Calculated properties

bare Cu(111), (cyclopentadienyl)tris(dimethylamido)hafnium adsorbed on a full inhibitor layer of acetylacetone (enol) (bound by Hacac → C5H7O2* + ½ H2; 2.7 per nm²), less one molecule per cell,, 1.48 nm² cell by r²SCAN+rVV10 => shortest adsorbate–surface C–Cu distance (C of the adsorbate, Cu of the surface) 2.72 angstrom, h(Hf) of the precursor above the uppermost heavy atom of the unperturbed layer 1.4 angstrom, net Bader charge on the adsorbed molecule 0.03 e